Simulation summary

crystal & symmetry & theory & formation energy [eV per atom] \\
\hline
Cm₂SiBr₂ & P3̄m1, No. 164 & r2SCAN+rVV10 & -1.42 \\